Calculated properties

crystal & system & theory & closest oxygen–fluorine distance, charge state +1 [angstrom] & closest oxygen–fluorine distance, charge state 0 [angstrom] & closest oxygen–magnesium distance, charge state -1 [angstrom] \\
\hline
sellaite (MgF2) & oxygen interstitial & DFT-HSE06 & 1.37 & 1.44 & 2.00 \\